Simulation summary

Compound; Space group; System; Method; Result
chalcopyrite BeGeN2; -; -; r2SCAN+rVV10; "DFT (r2SCAN+rVV10) work of adhesion to the silver (111) surface 1.45 J/m^2; r2SCAN+rVV10 interfacial energy with Ag(111) 2.29 J/m^2; r2SCAN+rVV10 wetting ratio with Ag(111) 0.62"
Ca2SnS4; Pnma; partner: Ag(111); r2SCAN+rVV10; DFT (r2SCAN+rVV10) work of adhesion to the silver (111) surface 0.66 J/m^2